Within r2SCAN+rVV10, MgIn$_{5}$ (space group No. 140) is found to have a bulk modulus of 44 GPa.

Within r²SCAN, YScCu2Zn2P4 (space group P3m1) is found to have a bulk modulus of 102 GPa.

Within r²SCAN, La3BSb (space group Pm-3m) is found to have a bulk modulus of 52 GPa.

Zr$_{3}$S$_{4}$ (space group No. 65) was studied in r2SCAN+rVV10, where its bulk modulus equals 107 GPa.